First-principles data

Compound & Space group & Theory & Result \\
\hline
Mg3Au2Al & Ibam & DFT-r2SCAN & resistivity–mean free path product along the worst axis 16.3 ×10⁻¹⁶ Ω m² \\
BaCuF$_{6}$ & R-3m & DFT-r2SCAN & resistivity–mean free path product along the worst axis 48.7 ×10⁻¹⁶ Ω m²; degree of spin polarization of the current 100 % \\